{"compound": "PmTaBr8", "space_group": "P21/c", "method": "r²SCAN+rVV10", "E_form [eV/atom]": -1.47}
{"compound": "BiGaZrO5", "space_group": "I4/mmm", "method": "r²SCAN+rVV10", "E_form [eV/atom]": -2.35}
{"compound": "Ta2VMnFe2Sb3", "space_group": "P3m1", "method": "r²SCAN", "E_form [eV/atom]": -0.14}
{"compound": "Re2Ru3Os2Ir5", "space_group": "Amm2", "method": "r²SCAN", "E_form [eV/atom]": -0.15}
{"compound": "NiAl3O5", "space_group": "P2/m", "method": "r²SCAN+U", "E_form [eV/atom]": -2.80}
{"compound": "LiSm2YTe5", "space_group": "C2/m", "method": "r²SCAN+rVV10", "E_form [eV/atom]": -1.62}
{"compound": "Sc2HfO5", "space_group": "C2/c", "system": "NM calculation", "method": "r²SCAN", "E_form [eV/atom]": -3.77}
{"compound": "NiInO3", "space_group": "R3", "method": "r²SCAN+U", "E_form [eV/atom]": -1.39}